According to r²SCAN, La4 N1 Zn2 (space group C2/m) has a R at λ = 450 nm of 51 %, a R at λ = 550 nm of 60 %, a R at λ = 633 nm of 63 % and a R at λ = 650 nm of 63 %. At the r²SCAN level, Ca1 Ir2 Ta2 (space group I4/mmm) shows a R at λ = 450 nm of 39 %, a R at λ = 550 nm of 41 %, a R at λ = 633 nm of 42 % and a R at λ = 650 nm of 42 %. At the r²SCAN level, B2 TaRu (space group Pm-3m) shows a R at λ = 450 nm of 54 %, a R at λ = 550 nm of 46 %, a R at λ = 633 nm of 41 % and a R at λ = 650 nm of 41 %. According to r²SCAN, Fe1 Ir1 Ru1 V1 (space group Pmmm) has a R at λ = 450 nm of 67 %, a R at λ = 550 nm of 65 %, a R at λ = 633 nm of 64 % and a R at λ = 650 nm of 64 %.